Simulation summary

[r2SCAN+rVV10] IrTcB4 [No. 11]: net spin moment = 0.00 μB per atom